Computed values

With PBEsol, we obtain for cubic CrAu3 in Pm-3m (+1% biaxial strain in the (001) plane) a density of states within about 0.2 eV of the Fermi energy of 0.475 states/eV per atom, an average Fermi velocity of 4.926 10⁵ m/s, a spin polarization near EF of 3.35 %, a largest local spin magnetic moment μ_spin of 3.686 μ_B, an orbital magnetic moment of the most magnetic element of -0.034 μ_B and a strain energy per atom of 1.026 meV atom⁻¹.

Calculations on cubic NbCo2Ag in Fm-3m with PBEsol yield a density of states within about 0.2 eV of the Fermi energy of 0.442 states/eV per atom and an average Fermi velocity of 3.339 10⁵ m/s.